First-principles data

We ran r2SCAN on orthorhombic Mg2TaN3 (space group No. 36) and found that its formation energy per atom is -1.27 eV/atom. We ran r2SCAN on tetragonal Hf8N5 (space group No. 115) and found that its formation energy per atom is -1.50 eV/atom. When rhombohedral Ni2ScSbO6 (space group No. 146) is calculated with r2SCAN, the formation energy per atom is -2.00 eV/atom. We ran PBEsol on orthorhombic LaSnBi (space group No. 63) and found that its formation energy per atom is -0.78 eV/atom. When tetragonal NaNi4Cd8 (space group No. 139) is calculated with r2SCAN, the formation energy per atom is -0.02 eV/atom. When orthorhombic Ti8ON3 (space group No. 71) is calculated with r2SCAN, the formation energy per atom is -1.58 eV/atom. When orthorhombic Sc2CoCuSn2 (space group No. 26) is calculated with r2SCAN, the formation energy per atom is -0.47 eV/atom. We ran r2SCAN on Ni4Cu3Si (space group I4/mmm) and found that its formation energy per atom is -0.17 eV/atom. When Hf2TiN3 (space group I4/mmm) is calculated with r2SCAN, the formation energy per atom is -1.90 eV/atom. When hexagonal LuZr (space group No. 187) is calculated with r2SCAN, the formation energy per atom is 0.06 eV/atom. We ran r2SCAN on SrAs2P (space group C2/m) and found that its formation energy per atom is -0.74 eV/atom. We ran r2SCAN on tetragonal CrAu4 (space group No. 87) and found that its formation energy per atom is -0.08 eV/atom. We ran r2SCAN on monoclinic Ti5N2 (space group No. 15) and found that its formation energy per atom is -1.22 eV/atom. We ran r2SCAN on o-triiron boride and found that its formation energy per atom is -0.16 eV/atom. We ran r2SCAN on tetragonal CdIn2GeN4 (space group No. 121) and found that its formation energy per atom is -0.09 eV/atom. When orthorhombic Nb2Ni2Si3 (space group No. 63) is calculated with r2SCAN, the formation energy per atom is -0.53 eV/atom. When monoclinic Ga2Si2O7 (space group No. 14) is calculated with r2SCAN, the formation energy per atom is -2.56 eV/atom. We ran r2SCAN on Mg2Ir5BeB2 (space group P4/mbm) and found that its formation energy per atom is -0.56 eV/atom. We ran r2SCAN on tetragonal Fe5Ni4 (space group No. 139) and found that its formation energy per atom is -0.05 eV/atom. We ran r2SCAN on orthorhombic TaOs (space group No. 51) and found that its formation energy per atom is -0.36 eV/atom. When monoclinic Ti6AlSn (space group No. 11) (no spin) is calculated with r2SCAN, the formation energy per atom is -0.31 eV/atom. We ran r2SCAN on antiperovskite Er3AlC and found that its formation energy per atom is -0.57 eV/atom. We ran r2SCAN on hexagonal Ti6AlGe (space group No. 187) and found that its formation energy per atom is -0.36 eV/atom. When tetragonal TiTaC2 (space group No. 123) is calculated with r2SCAN, the formation energy per atom is -0.90 eV/atom.